First-principles data

With PBEsol, we obtain for MgLu<sub>2</sub>HfO<sub>6</sub> (R-3) a calculated band gap of 4.31 eV.

With PET-MAD-S 1.6 (machine-learned potential), we obtain for Pt<sub>2</sub>CuAl (I4/mmm) a shear modulus (Hill average) of 77.55 GPa, a Young's modulus (Hill average) of 205.0 GPa, an elastic constant C11 of 284.7 GPa, an elastic constant C12 of 153.7 GPa, an elastic constant C13 of 155.6 GPa and an elastic constant C33 of 234.4 GPa.

Calculations on Ag5BrI4 (I4/mmm) (-1% biaxial strain in the (110) plane) with CHGNet 0.3.0+D3(BJ) (machine-learned potential) yield an energy relative to the unstrained cell of 0.701 meV/atom and a mean in-plane stress, positive in tension of -0.444 GPa.

Calculations on NiGe (P4/nmm) (-1.5% biaxial strain in the (110) plane) with rVV10 yield a lowest optical phonon at the zone centre (negative if imaginary) of 104.7 cm⁻¹.

With DD-r²SCANH, we obtain for Sc<sub>3</sub>CuO<sub>6</sub> (P-1) (+1.5% biaxial strain in the (010) plane) a calculated band gap of 2.23 eV.

With LDA, we obtain for HfPt<sub>3</sub> (Pm-3m) (on the lattice of TiPt3) a density of states within about 0.2 eV of the Fermi level of 0.083 states/eV per atom.

With r2SCAN, we obtain for Pd<sub>2</sub>Cu (I4/mmm) (on the lattice of Au2Cu) a lowest optical phonon at the zone centre (negative if imaginary) of 94.05 cm⁻¹, a resistivity from phonons at 300 K (in the basal plane) of 9.858 μΩ cm, a resistivity from phonons at 300 K (along c) of 11.18 μΩ cm, an electron-phonon coupling constant λ of 0.287 and an electrons' mean free path at 300 K of 13.28 nm.

Calculations on MgV3N (Pm-3m) with SevenNet-0 (machine-learned potential) yield a lowest optical phonon at the zone centre (negative if imaginary) of 109.6 cm⁻¹.

With r2SCAN, we obtain for Sr2AlNbO6 (Fm-3m) (-0.8% uniaxial strain along [110]) (remark: without LO-TO splitting) a top optical phonon of 854 cm-1.

With r2SCAN, we obtain for Mg5O2Te3 (I-4m2) a hole mass (harmonic mean over directions) of 0.553 m_e.

With PET-MAD-S 1.6 (machine-learned potential), we obtain for CsLaTe<sub>2</sub> (P6<sub>3</sub>/mmc) (remark: without LO-TO splitting) a top optical phonon of 135 cm-1.

Calculations on AgCu<sub>6</sub>Ge (P-6m2) with MACE-MPA-0 (machine-learned potential) yield a shear modulus (Hill average) of 35.04 GPa, a Young's modulus (Hill average) of 95.82 GPa, an elastic constant C11 of 171.4 GPa, an elastic constant C12 of 105.8 GPa, an elastic constant C13 of 84.86 GPa and an elastic constant C33 of 189.4 GPa.

With HISS, we obtain for La<sub>2</sub>CoNiO<sub>6</sub> (R-3) (+3.6% shear strain between [11-20] and [1-100]) a largest spin moment on one atom of 1.695 μB, an energy relative to the unstrained cell of 3.565 meV/atom and a shear stress of 2.890 GPa.

With HSE06, we obtain for Cd₆SeSTe₄ (C2, monoclinic) (using the Hg₆SeSTe₄ cell parameters) a calculated band gap of 0.43 eV.

Calculations on W<sub>3</sub>Ta<sub>2</sub>Mo<sub>7</sub> (Immm) with AM05 yield a density of states within about 0.4 eV of the Fermi level of 0.494 states/eV per atom.

With r2SCAN, we obtain for SnCO<sub>2</sub>Cl (C2/m) a lowest optical phonon at the zone centre (negative if imaginary) of 40.36 cm⁻¹, a mean electronic relative permittivity of 3.679 and a long-wavelength refractive index (mean over directions) of 1.918.